DFT (r2SCAN) run on Y2NiRuGa4 in #38 finished: mean Bader basin volume (Y) = 15.5 Å³, mean Bader basin volume (Ni) = 16.4 Å³, mean Bader basin volume (Ru) = 21.6 Å³, mean Bader basin volume (Ga) = 18.3 Å³
DFT (r2SCAN) run on Y2Cu2Si in #15 finished: mean Bader basin volume (Y) = 16.3 Å³, mean Bader basin volume (Cu) = 19.1 Å³, mean Bader basin volume (Si) = 23.5 Å³
r²SCAN+rVV10 run on C13H13AgN4O3S in #2 finished: mean Bader basin volume (Ag) = 20.6 Å³, mean Bader basin volume (C) = 9.9 Å³, mean Bader basin volume (O) = 17.7 Å³, mean Bader basin volume (N) = 13.5 Å³, mean Bader basin volume (H) = 6.0 Å³, mean Bader basin volume (S) = 5.0 Å³
r²SCAN+U run on Ca2Fe2O7 in Imma finished: mean Bader basin volume (Ca) = 11.3 Å³, mean Bader basin volume (Fe) = 6.4 Å³, mean Bader basin volume (O) = 12.3 Å³